crystal, case, functional, remark, gallium-69 contact hyperfine constant [MHz], Ga-69 dipolar hyperfine constant A_dip (A∥ = A_iso + 2A_dip) [MHz]
wurtzite gallium nitride, "defect pair of a boron dopant on a gallium site and a phosphorus dopant on a nitrogen site (BGa–PN), charge +1, spin 1/2, about Cs symmetry, nucleus: Ga with 4 N at 1.95 to 2.09 Å, 3.1 Å from the atom with the most spin", r2SCAN on HSE06 geometries, this charge is never the stable one; the isotropic part lacks core polarization; in a test radical the isotropic part was over 25% off the all-electron value, -26.3, 1.59